r2SCAN meta-GGA gives rhombohedral InPSnS (R3m) a computed VBM–CBM gap of 0.00 eV. DFT (PBEsol) predicts that LaPd2Pt2Ag (Imm2) has a computed VBM–CBM gap of 0.00 eV. optB86b-vdW predicts that tetragonal TiAgGa2 (P4/mmm) (same cell size and shape as ZrAgGa2) has a computed VBM–CBM gap of 0.00 eV. DD-RSH-CAM predicts that orthorhombic In2Ga2AlAs5 (Imm2) has a computed VBM–CBM gap of 1.13 eV. r2SCAN meta-GGA predicts that orthorhombic SnSi4 (Imma) has a computed VBM–CBM gap of 0.00 eV. MS2 gives hexagonal AlB2N3 (P63mc) (ε_biax = -1.5% in the (0001) plane, all other strains zero) a computed VBM–CBM gap of 4.05 eV. PBEsol0 gives cubic B4AsN3 (P-43m) a computed VBM–CBM gap of 2.25 eV. HSE03 predicts that HfNbTi2C4 (Cmmm) has a computed VBM–CBM gap of 0.00 eV. DFT (PBEsol) gives monoclinic Cu5Sb (C2/m) a computed VBM–CBM gap of 0.00 eV. GW (G0W0@PBEsol) predicts that trigonal scandium oxysulphide (P-3m1) (uniaxially strained by -4.5% along [0001], zero transverse strain) has a computed VBM–CBM gap of 4.18 eV. HSE06 hybrid DFT predicts that tetragonal SrLa2O2F4 (I4/mmm) has a computed VBM–CBM gap of 4.46 eV. HSE06 hybrid DFT gives rhombohedral Cd2Zn3S2Te3 (R3m) a computed VBM–CBM gap of 0.94 eV.